Computed values

HSE06 on r2SCAN+rVV10 geometries run on a free-standing (011) film of 4 cation layers cut from polar orthorhombic (Pca21) ZrO2, polar axis c, with 3 H2O taken up on each face and 1 × (H⁺ taken off on the positive face and H⁺ added on the negative face) per 38 Å² cell (remark: not checked against measurements) finished: specific surface energy (mean of both faces, relative to the crystal and free H2O at 0 K) = -0.09 J/m2, excess energy over the bulk monoclinic (P21/c) polymorph and free H2O molecules at 0 K = 7.2 meV per cation
HSE06 on r2SCAN+rVV10 geometries run on free-standing α-PbO2-type (Pbcn) SnO2(001) slab with 3 cation layers, indexed on a 4.7 × 5.7 × 5.2 Å cell, bare (remark: not checked against measurements) finished: specific surface energy (mean of both faces) = 1.60 J/m2, energy above the bulk P42/mnm rutile phase = 959.0 meV per cation, bulk energy of the corresponding polymorph with respect to rutile (P42/mnm) = 59.1 meV per cation, magnitude of the vacuum-level step across the film = 0.00 eV
LDA on r2SCAN+rVV10 geometries run on a free-standing (0001) film of 4 cation layers cut from hexagonal (P-3m1) La2O3, indexed on a 3.9 × 3.9 × 6.1 Å cell, 2×2 cell, with 1 NH3 taken up on each face per 53 Å² cell (remark: not checked against measurements) finished: specific surface energy (mean of both faces, relative to the crystal and free NH3 at 0 K) = 0.74 J/m2, relative energy with respect to bulk hexagonal P-3m1 and gas-phase NH3 at 0 K = 310.0 meV per cation, mean NH3 uptake energy per molecule, relative to the adsorbate-free film (negative if downhill) = -0.743 eV
HSE06 on r2SCAN+rVV10 geometries run on free-standing (100) slab of antipolar orthorhombic (Pbca) Hf0.5Zr0.5O2 with 4 cation layers, indexed on a 10.0 × 5.2 × 5.1 Å cell, Hf and Zr in alternate planes, bare (remark: not checked against measurements; it may have no barrier to the lower form; only metastable) finished: specific surface energy (mean of both faces) = 1.84 J/m2, energy measured from that of the bulk P21/c monoclinic structure = 815.5 meV per cation, magnitude of the vacuum-level step across the film = 0.00 eV
HSE06 on r2SCAN+rVV10 geometries run on (-201)-oriented freestanding β-Ga2O3 (C2/m) film 4 cation layers thick, indexed on a 12.2 × 3.0 × 5.8 Å cell, bare (remark: not checked against measurements) finished: specific surface energy (mean of both faces) = 0.96 J/m2
one-shot HSE06 on r2SCAN+rVV10 orbitals and geometries run on 10-cation-layer rutile (P42/mnm) TiO2(001) slab in vacuum, 2×2 cell, with 4 × (O replaced by 2 F) on each face per 84 Å² cell (remark: not checked against measurements) finished: specific surface energy (mean of both faces, relative to the crystal and free HF and H2O at 0 K) = -0.24 J/m2, oxygen-to-fluorine substitution energy of the bare film per O replaced by 2 F (reactant HF, byproduct H2O, negative if favorable) = -2.041 eV, IE shift vs. bare film (from bulk Ev, avg. of both faces) = 2.68 eV
one-shot HSE06 on r2SCAN+rVV10 orbitals and geometries run on unsupported 5-cation-layer HfO2 (100) slab cleaved from the tetragonal P42/nmc phase, indexed on a 3.6 × 3.6 × 5.2 Å cell, bare (remark: not checked against measurements; it may have no barrier to the lower form; only metastable) finished: specific surface energy (mean of both faces) = 1.61 J/m2, energy measured from that of the bulk P21/c monoclinic structure = 893.3 meV per cation
LDA on r2SCAN+rVV10 geometries run on free-standing α-PbO2-type (Pbcn) GeO2(001) slab with 6 cation layers, indexed on a 4.3 × 5.3 × 4.8 Å cell, 2×1 cell, with 2 H2O taken up on each face per 46 Å² cell (remark: the same calculation in r2SCAN+rVV10 missed its lab check) finished: specific surface energy (mean of both faces, relative to the crystal and free H2O at 0 K) = 0.29 J/m2, mean H2O uptake energy per molecule, relative to the adsorbate-free film (negative if downhill) = -1.835 eV